DFT results

DFT-LDA gives Mg3CTe (Pm-3m) a lowest zone-center optical phonon frequency (negative if imaginary) of 117.2 cm^-1.